Computed values

With r²SCAN+U, we obtain for ZnCo(PO4)(OH) (No. 2) a mean atoms-in-molecules (AIM) basin volume for Zn of 11.2 Å³, a mean atoms-in-molecules (AIM) basin volume for Co of 9.3 Å³, a mean atoms-in-molecules (AIM) basin volume for H of 2.0 Å³, a mean atoms-in-molecules (AIM) basin volume for P of 2.8 Å³ and a mean atoms-in-molecules (AIM) basin volume for O of 15.3 Å³.